compound & system & theory & remark & result \\
\hline
clean (0001) surface of cobalt & reaction EtOH → OEt* + H* (by O-H scission; EtOH = ethanol), 0.84 nm² of surface per supercell & r2SCAN+rVV10 & not checked against measurements & ΔE, separated reactants → adsorbed products -1.70 eV \\
PbF$_{3}$ + F⁻ channel of DEA to gaseous PbF$_{4}$ & - & CCSD(T)//ωB97X-D3(BJ) & not checked against measurements & E$_{th}$ (thermochemical, 0 K) -0.14 eV \\
aqueous oxidation of the Si-Si bond of SiH2(OH)-Si(SiH3)2GeH3 (a cluster model of SiGe) by HO2⁻ & 3 more waters included explicitly, 1 mol dm⁻³ etchant, oxidation proceeds stepwise & ωB97M-V/SMD//B3LYP-D4 & this method missed its lab check; the change with temperature is unreliable & Δ‡G at 80 °C (greatest increase from the reactants or any preceding local minimum) 27.2 kJ mol⁻¹; log10 of the per-bond transition state theory rate in s⁻¹ at 80 °C in 1 M etchant 8.8 \\
InGaZnO$_{4}$ in the amorphous state & Zn atom (bonded to 4 O; 3.84 Å from the defect) at an O vacancy holding one H (charge -1; as H on metal; the missing O was bonded to 1 In and 2 Zn; nearest metals Zn at 1.9 Å, In at 2.2 Å, Zn at 2.4 Å, Ga at 3.0 Å and Zn at 3.5 Å) & DFT (r2SCAN) & such values missed their lab check; a learned potential made the glass; metals trap two of the electrons, and in HSE06 such forms are almost never as stable as charge +1 & ⁶⁷Zn NQCC (C_Q) 23.1 MHz; η$_{Q}$ 0.54 \\